We ran PBEsol ΔSCF on r2SCAN+rVV10 geometries on a surface Hf atom (bonded to 5 O and N, and to F of the adsorbate; 1.2 Å below the adsorbate-free surface's top heavy atom; one of 2 alike) beside reacted MoF6 (split into F5Mo (on O) and F (on Hf)) on aminated (001)-oriented monoclinic HfO₂ with surface densities of 3.8 nm⁻² for bridging NH₂ and 3.8 nm⁻² for bridging OH (0.95 nm⁻² coverage) (remark: its lab check passed, but had no case like this; the surface is metastable, as it has a lower form; other products may be lower; less sure for a transition metal in a compound) and found that its Hf 4f7/2 BE shift from the substrate signal is -0.14 eV.